Simulation summary

orthorhombic platinum monosilicide (0 1 1) surface (Pnma) | r²SCAN (remark: on (011), nearest to Si) | barrier to splitting adsorbed H2S in r2SCAN 0.01 eV | transition-state energy for splitting H2S in r2SCAN -0.363 eV
GaMo<sub>2</sub>C MAX phase | GGA-PBEsol | bulk modulus 208 GPa
ordered Cd<sub>0.2</sub>Zn<sub>0.8</sub>S (P3m1) | r²SCAN | formation energy -0.93 eV per atom
FeSbSe (P21/c), temperature: 300, doping: 20 | r²SCAN | complexity factor with 10²⁰ electrons per cm³ at 300 K 2.9 | ratio of the best axis's peak power factor with electrons at 300 K to the worst axis's at that doping 1.8 | complexity factor with 10²⁰ holes per cm³ at 300 K 2.9 | ratio of the best axis's peak power factor with holes at 300 K to the worst axis's at that doping 3.3
Cu<sub>3</sub>RbS<sub>2</sub> (C2/m) | r²SCAN | binding energy of a hydrogen-like donor 29.1 meV | orbital radius of a hydrogen-like donor 20.4 Å | static permittivity that screens a point charge 12.3
tugarinovite (molybdenum(IV) oxide) | r²SCAN | density 6.47 g/cm³ | energy above competing phases -56 meV/atom | cohesive energy 5.88 eV/atom | states at Fermi level 0.16 per eV per atom [experiment: density 6.44 g/cm³ (monoclinic), cohesive energy 6.03 eV per atom (atomization enthalpy at 298 K, from measured heats, thermochemical cycle)]
Y2PdAs2 (P63mc) | r²SCAN | volume 22.0 Å³ per atom
TaLa<sub>4</sub>N<sub>5</sub> (I4) | r²SCAN | shear modulus 69 GPa | Young's modulus 174 GPa
NbLaSi (P4/nmm) | r²SCAN | elongation of the equilibrium shape 1 | flatness of the equilibrium shape 2.8 | share of the equilibrium shape on its main form of face 55.2 % | mean surface energy of the equilibrium shape 0.92 J/m² | formation energy of a 5 nm particle -0.402 eV per atom | sphericity of the equilibrium shape 0.78
erbium(III) selenite (P-1) | HSE (remark: 4f levels left out) | calculated least direct gap 5.51 eV | calculated band gap with spin-orbit coupling 5.49 eV
HfZr2Se6 (P-3m1) | r²SCAN+rVV10 | density 6.04 g/cm³ | energy above competing phases 1 meV/atom | cohesive energy 5.43 eV/atom
barium calcium tungsten oxide (I4/m) | DD-r²SCANH with spin-orbit coupling | excess of the least direct gap over the band gap by DD-r2SCANH 0.02 eV
Sc<sub>3</sub>ThAs<sub>4</sub> (2 0 1) surface (Cmmm) | r²SCAN+rVV10 | surface energy 0.89 J/m²
Al<sub>35</sub>WAs<sub>18</sub>P<sub>18</sub> (Pm) | r²SCANh (remark: the magnetic order is undecided) | net magnetic moment 0.01 μB per atom
Pd<sub>6</sub>LaCa<sub>5</sub> (Amm2), treated as non-magnetic | r²SCAN | formation energy -0.72 eV per atom
NdRbS<sub>2</sub> (R-3m) | r²SCAN+rVV10 | bulk modulus 45 GPa
Ho<sub>5</sub>AsTe<sub>5</sub> (C2/m) | r²SCAN+rVV10 | energy of the cheapest swap of two unlike atoms 0.39 eV
stibioclaudetite (SbAsO3) (P21/c), Ge on As's site | the study of a defect (r²SCAN+rVV10, against HSE06's band edges) | defect's formation energy in mid-gap, under the growth that favours it 1.51 eV
GaHfCu<sub>2</sub> (Fm-3m) | r²SCAN+rVV10 | bulk modulus 154 GPa
Ca<sub>4</sub>LiB<sub>3</sub>N<sub>6</sub> (Im-3m) | HSE | calculated least direct gap 4.19 eV
HgLa<sub>5</sub>Te<sub>4</sub> (I4/m) | r²SCAN+rVV10 | elongation of the equilibrium shape 1.03 | flatness of the equilibrium shape 1 | mean surface energy of the equilibrium shape 0.67 J/m² | formation energy of a 5 nm particle -1.397 eV per atom | sphericity of the equilibrium shape 0.83 | share of the equilibrium shape on {001} 33.8 %
SnPdSe (P2<sub>1</sub>3) | r²SCAN+rVV10 | formation energy -0.53 eV per atom
Sc2Hf3N4 (P-3m1) | GGA-PBEsol | density 10.04 g/cm³ | energy above competing phases 16 meV/atom | states at Fermi level 0.44 per eV per atom
ordered Mg<sub>0.5</sub>Cd<sub>0.5</sub>SiAs<sub>2</sub> (I-4), interstitial F (F<sub>i</sub>) | the study of a defect in DD-RSH-CAM (with r²SCAN's lattice and size correction) | defect's donor level by DD-RSH-CAM, below the conduction-band bottom 1.32 eV | defect's acceptor level by DD-RSH-CAM, above the valence-band top 0.61 eV | defect's deepest level by DD-RSH-CAM, from the nearer band edge 0.61 eV